First-principles data

Compound & Space group & Case & Method & Remark & Result \\
\hline
monoclinic YScInGaN4 & Pm, no. 6 & - & LDA & - & average electronic part of the relative permittivity 7.093; orientationally averaged refractive index in the long-wavelength limit 2.663 \\
rhombohedral Mg3Zr2 & R-3m, no. 166 & +3% biaxial strain parallel to (0001), zero out-of-plane strain & EAM (force field) & - & lowest zone-center optical phonon frequency (negative if imaginary) 59.89 cm-1 \\
Rb2PdH6 & Fm-3m & - & PBEsol & - & hole eff. mass (directional harmonic avg.) 3.514 m₀; shear modulus (VRH average) 7.34 GPa; Young's modulus (Voigt–Reuss–Hill average) 18.97 GPa; elastic constant C11 24.87 GPa; elastic constant C12 10.45 GPa \\
pyrochlore Lu2Ti2O7 & - & -1% [001] uniaxial strain & PET-OMAD-S+D3(BJ) (machine-learned potential) & - & strain energy 1.092 meV/atom; uniaxial stress (tension positive) -3.108 GPa \\
monoclinic Mg2CdHgZn2Te6 & P2, no. 3 & +2.4% equibiaxial strain in (001) & PBEsol & - & strain energy 7.842 meV/atom; average in-plane normal stress (+ tensile, − compressive) 1.799 GPa \\
trigonal BaSr2NbSn2O9 & P3m1, no. 156 & - & PBEsol & - & mean atomic volume 14.0 Å3/atom \\
trigonal Ba3Se2Te & P-3m1, no. 164 & - & PBEsol & - & lowest zone-center optical phonon frequency (negative if imaginary) 58.52 cm-1; average electronic part of the relative permittivity 5.850; orientationally averaged refractive index in the long-wavelength limit 2.419 \\
CsNaGe2H6 & Pm & - & PBEsol & without LO-TO splitting & highest optical phonon frequency at Γ 1789 cm-1 \\
rhombohedral BiAlO3 & R3c, no. 161 & +0.8% equibiaxial strain in (11-20) & HSE06 & - & calculated Eg^dir 4.162 eV \\
tetragonal Cs2BeO2 & I4/mmm, no. 139 & - & PBEsol+D3(BJ) & - & heat of formation -1.77 eV per atom \\
rhombohedral In2B5N6P & R3m, no. 160 & - & MS-B86bl & - & density of electronic states g(E) within roughly 0.4 eV on either side of the Fermi level 0.145 states/eV per atom \\
ZrTiClF5 & I4mm & - & HSE06 & not the ground state & net spin moment 0.25 μB/atom \\